Relaxed structures from a DFT study of the reaction N2H4 → NH2* + NH2* (dissociative adsorption) on bare Pd(111)

They can include metastable forms and reference structures, such as a clean host or a free molecule. Learned potentials proposed many of the starting structures, and made any amorphous part.

A slab (H4N2Pd64, net moment 24.2 μB), relaxed in r2SCAN+rVV10 with the first 32 atoms held:
70
Lattice="11.0037 0 0 -5.5019 9.5295 0 0 0 22.5" pbc="T T F"
Pd 0 1.589 6
Pd 2.751 1.589 6
Pd 5.503 1.589 6
Pd 8.254 1.589 6
Pd -1.375 3.971 6
Pd 1.375 3.971 6
Pd 4.127 3.971 6
Pd 6.878 3.971 6
Pd -2.751 6.354 6
Pd 0 6.354 6
Pd 2.751 6.354 6
Pd 5.503 6.354 6
Pd -4.127 8.736 6
Pd -1.376 8.736 6
Pd 1.375 8.736 6
Pd 4.127 8.736 6
Pd 1.375 0.794 8.246
Pd 4.127 0.794 8.246
Pd 6.878 0.794 8.246
Pd 9.629 0.794 8.246
Pd 0 3.177 8.246
Pd 2.751 3.177 8.246
Pd 5.503 3.177 8.246
Pd 8.254 3.177 8.246
Pd -1.375 5.559 8.246
Pd 1.375 5.559 8.246
Pd 4.127 5.559 8.246
Pd 6.878 5.559 8.246
Pd -2.751 7.942 8.246
Pd 0 7.942 8.246
Pd 2.751 7.942 8.246
Pd 5.503 7.942 8.246
Pd 8.255 0.001 10.474
Pd -1.373 2.381 10.476
Pd 1.38 2.38 10.471
Pd 4.127 2.378 10.468
Pd 6.879 2.381 10.477
Pd -2.749 4.764 10.477
Pd 0 4.763 10.473
Pd 2.752 4.776 10.495
Pd 5.506 4.763 10.472
Pd -4.124 7.147 10.471
Pd -1.372 7.146 10.472
Pd 1.387 7.141 10.498
Pd 4.121 7.142 10.496
Pd -5.499 9.527 10.472
Pd -2.748 9.527 10.476
Pd 0.003 9.526 10.472
Pd 0.003 1.585 12.732
Pd 2.754 1.585 12.733
Pd 5.505 1.584 12.732
Pd 8.255 1.588 12.734
Pd -1.375 3.967 12.733
Pd 1.366 3.952 12.723
Pd 4.139 3.952 12.714
Pd 6.882 3.968 12.735
Pd -0.014 6.349 12.727
Pd -2.749 6.351 12.732
Pd 5.523 6.353 12.725
Pd -4.121 8.735 12.732
Pd -1.374 8.733 12.732
Pd 1.37 8.745 12.728
Pd 4.139 8.749 12.725
Pd 2.754 6.354 12.817
N 2.803 6.329 14.925
H 2.494 4.398 15.232
H 4.051 4.823 15.237
H 3.471 7.032 15.233
H 1.892 6.622 15.268
N 3.138 5.098 15.607

A slab (H4N2Pd64, net moment 24.8 μB), relaxed in r2SCAN+rVV10 with the first 32 atoms held:
70
Lattice="11.0037 0 0 -5.5019 9.5295 0 0 0 22.5" pbc="T T F"
Pd 0 1.589 6
Pd 2.751 1.589 6
Pd 5.503 1.589 6
Pd 8.254 1.589 6
Pd -1.375 3.971 6
Pd 1.375 3.971 6
Pd 4.127 3.971 6
Pd 6.878 3.971 6
Pd -2.751 6.354 6
Pd 0 6.354 6
Pd 2.751 6.354 6
Pd 5.503 6.354 6
Pd -4.127 8.736 6
Pd -1.376 8.736 6
Pd 1.375 8.736 6
Pd 4.127 8.736 6
Pd 1.375 0.794 8.246
Pd 4.127 0.794 8.246
Pd 6.878 0.794 8.246
Pd 9.629 0.794 8.246
Pd 0 3.177 8.246
Pd 2.751 3.177 8.246
Pd 5.503 3.177 8.246
Pd 8.254 3.177 8.246
Pd -1.375 5.559 8.246
Pd 1.375 5.559 8.246
Pd 4.127 5.559 8.246
Pd 6.878 5.559 8.246
Pd -2.751 7.942 8.246
Pd 0 7.942 8.246
Pd 2.751 7.942 8.246
Pd 5.503 7.942 8.246
Pd 2.756 0.002 10.472
Pd 5.505 0 10.472
Pd 8.252 -0.001 10.477
Pd 1.375 2.375 10.466
Pd 4.127 2.398 10.505
Pd 6.878 2.379 10.477
Pd 9.628 2.381 10.477
Pd -0.007 4.767 10.465
Pd 2.752 4.765 10.48
Pd 5.496 4.756 10.486
Pd 8.25 4.765 10.473
Pd -4.121 7.15 10.46
Pd -1.37 7.15 10.473
Pd 1.392 7.136 10.512
Pd 4.121 7.145 10.482
Pd -5.501 9.526 10.473
Pd -0.007 1.579 12.734
Pd 2.739 1.571 12.731
Pd 5.506 1.574 12.737
Pd 8.251 1.584 12.736
Pd 1.334 3.948 12.691
Pd -1.384 3.965 12.733
Pd 6.893 3.967 12.73
Pd -2.748 6.354 12.73
Pd -0.027 6.351 12.734
Pd 5.541 6.369 12.691
Pd -4.123 8.737 12.73
Pd -1.379 8.735 12.732
Pd 1.363 8.746 12.737
Pd 4.131 8.744 12.727
Pd 4.136 3.952 12.786
Pd 2.72 6.363 12.789
N 3.651 4.478 14.885
N 3.277 5.876 14.878
H 2.8 3.931 15.007
H 4.131 6.425 14.97
H 4.305 4.266 15.635
H 2.641 6.101 15.641

A slab (H4N2Pd64, net moment 24.8 μB), relaxed in r2SCAN+rVV10 with the first 32 atoms held:
70
Lattice="11.0037 0 0 -5.5019 9.5295 0 0 0 22.5" pbc="T T F"
Pd 0 1.588 6
Pd 2.751 1.588 6
Pd 5.502 1.588 6
Pd 8.254 1.588 6
Pd -1.376 3.971 6
Pd 1.376 3.971 6
Pd 4.127 3.971 6
Pd 6.878 3.971 6
Pd -2.751 6.354 6
Pd 0 6.354 6
Pd 2.751 6.354 6
Pd 5.502 6.354 6
Pd -4.127 8.736 6
Pd -1.376 8.736 6
Pd 1.376 8.736 6
Pd 4.127 8.736 6
Pd 1.376 0.794 8.246
Pd 4.127 0.794 8.246
Pd 6.878 0.794 8.246
Pd 9.629 0.794 8.246
Pd 0 3.177 8.246
Pd 2.751 3.177 8.246
Pd 5.502 3.177 8.246
Pd 8.254 3.177 8.246
Pd -1.376 5.56 8.246
Pd 1.376 5.56 8.246
Pd 4.127 5.56 8.246
Pd 6.878 5.56 8.246
Pd -2.751 7.942 8.246
Pd 0 7.942 8.246
Pd 2.751 7.942 8.246
Pd 5.502 7.942 8.246
Pd 0.01 0.005 10.464
Pd 8.251 0.004 10.466
Pd -1.373 2.384 10.476
Pd 1.382 2.386 10.472
Pd 4.13 2.377 10.458
Pd 6.878 2.384 10.471
Pd -2.748 4.767 10.476
Pd 0.001 4.766 10.476
Pd 2.749 4.776 10.486
Pd 5.506 4.771 10.482
Pd -1.374 7.145 10.472
Pd 1.392 7.14 10.505
Pd 4.13 7.146 10.482
Pd 6.862 7.139 10.513
Pd -2.748 9.524 10.473
Pd 0.002 9.525 10.471
Pd 0.005 1.601 12.73
Pd 2.756 1.586 12.73
Pd 5.507 1.585 12.729
Pd 8.255 1.6 12.732
Pd 4.126 3.928 12.689
Pd -1.372 3.975 12.735
Pd 1.37 3.961 12.73
Pd 6.888 3.962 12.724
Pd -2.73 6.359 12.738
Pd -0.008 6.357 12.735
Pd -1.368 8.739 12.732
Pd -4.109 8.761 12.736
Pd 1.373 8.754 12.73
Pd 4.135 8.783 12.692
Pd 2.737 6.356 12.787
Pd 5.534 6.373 12.791
N 4.826 6.115 14.88
N 3.435 6.513 14.886
H 4.855 5.098 14.95
H 3.404 7.524 15.005
H 2.916 6.062 15.637
H 5.339 6.524 15.659

A slab (H4N2Pd64, net moment 22.2 μB), relaxed in r2SCAN+rVV10 with the first 32 atoms held:
70
Lattice="11.0037 0 0 -5.5019 9.5295 0 0 0 22.5" pbc="T T F"
Pd 0 1.589 6
Pd 2.751 1.589 6
Pd 5.503 1.589 6
Pd 8.254 1.589 6
Pd -1.375 3.971 6
Pd 1.375 3.971 6
Pd 4.127 3.971 6
Pd 6.878 3.971 6
Pd -2.751 6.354 6
Pd 0 6.354 6
Pd 2.751 6.354 6
Pd 5.503 6.354 6
Pd -4.127 8.736 6
Pd -1.376 8.736 6
Pd 1.375 8.736 6
Pd 4.127 8.736 6
Pd 1.375 0.794 8.246
Pd 4.127 0.794 8.246
Pd 6.878 0.794 8.246
Pd 9.629 0.794 8.246
Pd 0 3.177 8.246
Pd 2.751 3.177 8.246
Pd 5.503 3.177 8.246
Pd 8.254 3.177 8.246
Pd -1.375 5.559 8.246
Pd 1.375 5.559 8.246
Pd 4.127 5.559 8.246
Pd 6.878 5.559 8.246
Pd -2.751 7.942 8.246
Pd 0 7.942 8.246
Pd 2.751 7.942 8.246
Pd 5.503 7.942 8.246
Pd -1.362 2.373 10.477
Pd 1.377 2.382 10.483
Pd 4.134 2.387 10.46
Pd 6.889 2.376 10.468
Pd -2.747 4.763 10.457
Pd 0.015 4.759 10.477
Pd 5.502 4.757 10.46
Pd -1.364 7.141 10.468
Pd 1.388 7.138 10.477
Pd 4.128 7.147 10.483
Pd -4.119 7.152 10.46
Pd -2.751 9.522 10.46
Pd 0.004 9.528 10.457
Pd 2.766 9.524 10.477
Pd 10.982 0.013 10.585
Pd 2.73 4.778 10.584
Pd 2.828 1.544 12.69
Pd 5.536 1.572 12.722
Pd 8.269 1.58 12.725
Pd 4.197 3.931 12.741
Pd 6.909 3.95 12.722
Pd -1.393 3.981 12.679
Pd -2.716 6.337 12.722
Pd 0.016 6.344 12.725
Pd 5.579 6.309 12.69
Pd -4.056 8.695 12.742
Pd -1.344 8.715 12.723
Pd 1.358 8.746 12.679
Pd 0.045 1.542 12.836
Pd 1.438 3.956 12.836
Pd 2.796 6.307 12.836
Pd 4.189 8.721 12.836
N 0.642 2.806 14.336
N 3.393 7.571 14.336
H -0.09 3.228 14.898
H 2.66 7.993 14.898
H 1.341 2.402 14.954
H 4.091 7.167 14.954

A slab (H4N2Pd64, net moment 22.5 μB), relaxed in r2SCAN+rVV10 with the first 32 atoms held:
70
Lattice="11.0037 0 0 -5.5019 9.5295 0 0 0 22.5" pbc="T T F"
Pd 0 1.589 6
Pd 2.751 1.589 6
Pd 5.503 1.589 6
Pd 8.254 1.589 6
Pd -1.375 3.971 6
Pd 1.375 3.971 6
Pd 4.127 3.971 6
Pd 6.878 3.971 6
Pd -2.751 6.354 6
Pd 0 6.354 6
Pd 2.751 6.354 6
Pd 5.503 6.354 6
Pd -4.127 8.736 6
Pd -1.376 8.736 6
Pd 1.375 8.736 6
Pd 4.127 8.736 6
Pd 1.375 0.794 8.246
Pd 4.127 0.794 8.246
Pd 6.878 0.794 8.246
Pd 9.629 0.794 8.246
Pd 0 3.177 8.246
Pd 2.751 3.177 8.246
Pd 5.503 3.177 8.246
Pd 8.254 3.177 8.246
Pd -1.375 5.559 8.246
Pd 1.375 5.559 8.246
Pd 4.127 5.559 8.246
Pd 6.878 5.559 8.246
Pd -2.751 7.942 8.246
Pd 0 7.942 8.246
Pd 2.751 7.942 8.246
Pd 5.503 7.942 8.246
Pd 0.008 0.028 10.504
Pd 1.384 2.388 10.473
Pd 4.141 2.386 10.47
Pd 6.882 2.378 10.472
Pd 9.633 2.37 10.476
Pd 0.009 4.755 10.469
Pd 5.496 4.762 10.469
Pd 8.248 4.763 10.456
Pd -1.378 7.143 10.463
Pd 1.383 7.145 10.479
Pd 4.121 7.138 10.482
Pd 6.871 7.148 10.466
Pd -2.741 9.521 10.46
Pd 0.027 9.513 10.525
Pd 2.75 9.524 10.478
Pd 2.73 4.779 10.583
Pd 2.81 1.544 12.69
Pd 5.515 1.573 12.74
Pd 8.253 1.582 12.729
Pd -1.427 3.977 12.676
Pd 4.166 3.954 12.746
Pd 6.876 3.955 12.723
Pd -2.762 6.337 12.723
Pd -0.049 6.318 12.692
Pd 5.515 6.332 12.728
Pd -4.106 8.694 12.728
Pd -1.39 8.713 12.734
Pd 4.18 8.739 12.684
Pd 0.024 1.543 12.814
Pd 1.412 3.931 12.824
Pd 2.736 6.309 12.841
Pd 1.35 8.724 12.813
N 0.615 2.792 14.329
N 2.162 7.604 14.328
H 1.31 2.387 14.948
H -0.123 3.213 14.887
H 2.89 8.04 14.887
H 1.465 7.206 14.95

A slab (H4N2Pd64, net moment 22.7 μB), relaxed in r2SCAN+rVV10 with the first 32 atoms held:
70
Lattice="11.0037 0 0 -5.5019 9.5295 0 0 0 22.5" pbc="T T F"
Pd 0 1.589 6
Pd 2.751 1.589 6
Pd 5.503 1.589 6
Pd 8.254 1.589 6
Pd -1.375 3.971 6
Pd 1.375 3.971 6
Pd 4.127 3.971 6
Pd 6.878 3.971 6
Pd -2.751 6.354 6
Pd 0 6.354 6
Pd 2.751 6.354 6
Pd 5.503 6.354 6
Pd -4.127 8.736 6
Pd -1.376 8.736 6
Pd 1.375 8.736 6
Pd 4.127 8.736 6
Pd 1.375 0.794 8.246
Pd 4.127 0.794 8.246
Pd 6.878 0.794 8.246
Pd 9.629 0.794 8.246
Pd 0 3.177 8.246
Pd 2.751 3.177 8.246
Pd 5.503 3.177 8.246
Pd 8.254 3.177 8.246
Pd -1.375 5.559 8.246
Pd 1.375 5.559 8.246
Pd 4.127 5.559 8.246
Pd 6.878 5.559 8.246
Pd -2.751 7.942 8.246
Pd 0 7.942 8.246
Pd 2.751 7.942 8.246
Pd 5.503 7.942 8.246
Pd 0.001 0.019 10.517
Pd 5.5 0.005 10.464
Pd 8.265 0.004 10.463
Pd -1.367 2.382 10.475
Pd 1.377 2.379 10.459
Pd 4.136 2.391 10.463
Pd 6.884 2.385 10.471
Pd -2.751 4.769 10.457
Pd 0.007 4.771 10.487
Pd 2.733 4.76 10.538
Pd 5.5 4.77 10.468
Pd -1.349 7.131 10.521
Pd 1.381 7.146 10.477
Pd 4.105 7.135 10.528
Pd 6.874 7.144 10.472
Pd -2.746 9.515 10.459
Pd 2.818 1.555 12.681
Pd 5.525 1.604 12.728
Pd 8.261 1.605 12.728
Pd -1.412 4 12.681
Pd 4.179 3.977 12.735
Pd 6.889 3.985 12.722
Pd -2.744 6.361 12.732
Pd 5.513 6.358 12.741
Pd -4.102 8.708 12.732
Pd -1.369 8.755 12.735
Pd 1.394 8.808 12.687
Pd 4.153 8.754 12.744
Pd 0.023 1.548 12.802
Pd 1.433 3.903 12.762
Pd 0.002 6.403 12.819
Pd 2.775 6.396 12.835
N 0.638 2.782 14.32
N 1.381 6.369 14.345
H 1.312 2.332 14.933
H -0.106 3.188 14.88
H 1.392 5.539 14.929
H 1.388 7.196 14.934

A slab (H4N2Pd64, net moment 22.4 μB), relaxed in r2SCAN+rVV10 with the first 32 atoms held:
70
Lattice="11.0037 0 0 -5.5019 9.5295 0 0 0 22.5" pbc="T T F"
Pd 0 1.588 6
Pd 2.751 1.588 6
Pd 5.502 1.588 6
Pd 8.254 1.588 6
Pd -1.376 3.971 6
Pd 1.376 3.971 6
Pd 4.127 3.971 6
Pd 6.878 3.971 6
Pd -2.751 6.354 6
Pd 0 6.354 6
Pd 2.751 6.354 6
Pd 5.502 6.354 6
Pd -4.127 8.736 6
Pd -1.376 8.736 6
Pd 1.376 8.736 6
Pd 4.127 8.736 6
Pd 1.376 0.794 8.246
Pd 4.127 0.794 8.246
Pd 6.878 0.794 8.246
Pd 9.629 0.794 8.246
Pd 0 3.177 8.246
Pd 2.751 3.177 8.246
Pd 5.502 3.177 8.246
Pd 8.254 3.177 8.246
Pd -1.376 5.56 8.246
Pd 1.376 5.56 8.246
Pd 4.127 5.56 8.246
Pd 6.878 5.56 8.246
Pd -2.751 7.942 8.246
Pd 0 7.942 8.246
Pd 2.751 7.942 8.246
Pd 5.502 7.942 8.246
Pd 0.008 0.003 10.449
Pd 8.251 0.011 10.462
Pd -1.376 2.393 10.477
Pd 1.385 2.395 10.474
Pd 4.131 2.383 10.456
Pd 6.879 2.391 10.472
Pd -2.724 4.756 10.527
Pd 0.002 4.768 10.479
Pd 2.727 4.76 10.528
Pd 5.509 4.765 10.482
Pd -1.379 7.149 10.469
Pd 1.407 7.142 10.515
Pd 4.128 7.138 10.472
Pd 6.857 7.128 10.522
Pd -2.751 9.528 10.465
Pd 0.003 9.528 10.468
Pd 0.009 1.569 12.677
Pd 2.765 1.599 12.722
Pd 5.508 1.611 12.723
Pd 8.247 1.615 12.73
Pd 4.136 3.936 12.688
Pd 6.885 3.989 12.74
Pd -2.757 6.402 12.745
Pd -0.001 6.441 12.702
Pd -4.106 8.779 12.73
Pd -1.375 8.769 12.728
Pd 1.363 8.795 12.732
Pd 4.128 8.81 12.684
Pd -1.39 4.027 12.819
Pd 1.39 4.02 12.815
Pd 2.754 6.427 12.827
Pd 5.527 6.402 12.818
N 0.002 3.905 14.322
N 4.147 6.316 14.329
H -0.007 3.059 14.882
H 0 4.712 14.939
H 4.139 5.472 14.894
H 4.166 7.126 14.941
